First-principles data

* Mg6Se5S (C2/m, no. 12), substitutional aluminum impurity at the magnesium site (AlMg), 4i Wyckoff site with reduced coordinates (0.26, 0, 0.75): hybrid DFT (HSE06) (remark: further charges may be stable) transition level (-/+) above E_v 2.53 eV, transition level (-/+) below E_c 0.25 eV